Computed values

crystal; symmetry; observed; functional; shear elastic modulus [GPa]; Young's modulus [GPa]; Poisson's ratio σ; mass density [g/cm³]; modulus of hydrostatic compression [GPa]; universal anisotropy index A^U
Ba6RhPt2; Pnnm; -; r2SCAN meta-GGA; 9.1; 23.9; 0.31; 5.62; 20.2; 0.26
PdAg9Au2; P4/mmm; -; r2SCAN meta-GGA; 34.2; 93.5; 0.37; 11.9; 117; 1.2
TaVW; Imma; -; r2SCAN meta-GGA; 103; 271; 0.31; 14.3; 243; 0.06
Y4GeSe3; I4/mmm; -; r2SCAN meta-GGA; 50.5; 125; 0.24; 5.66; 78.8; 0.95
SrLa2Ga6; P6/mmm; -; r2SCAN meta-GGA; 50.5; 120; 0.19; 5.93; 62.9; 0.10
RuRh4Ga5; P4/mmm; -; r2SCAN meta-GGA; 89.9; 237; 0.32; 10.6; 213; 0.01
BiSF; P63mc; -; r2SCAN meta-GGA; 17.3; 46.5; 0.34; 6.61; 42.4; 2.1
LaY2Ir2PtZn3; Amm2; -; r2SCAN meta-GGA; 37.4; 101; 0.35; 10.2; 110; 0.47
AuIrF6; P-1; -; r2SCAN meta-GGA; 10.7; 28.6; 0.34; 7.34; 25.9; 5.7
SrCa3Au; Cm; -; r2SCAN meta-GGA; 8.9; 23.4; 0.31; 3.62; 20.6; 1.4
Cu2Fe3Nb(PO4)6; P1; -; r²SCAN+U; 46.0; 123; 0.33; 3.62; 119; 0.75
Ti2MoFe5B2; P4/mbm; -; r2SCAN meta-GGA; 169; 421; 0.24; 7.66; 273; 0.02
In2SnS4; Cmcm; In11Sn5.5S22 (alloy): density = 4.98 g/cm³ (single crystal, experimental density); r2SCAN meta-GGA; 28.6; 74.8; 0.31; 5.08; 64.9; 0.35
ScNiSi; Pnma; -; r2SCAN meta-GGA; 78.5; 199; 0.27; 4.95; 142; 0.24
BaIn4Sn3; P4/mmm; -; r2SCAN meta-GGA; 12.7; 34.5; 0.36; 6.40; 40.2; 1.5
Sr5Ti2N6; C2/c; -; r2SCAN meta-GGA; 30.7; 80.8; 0.31; 4.27; 69.4; 0.75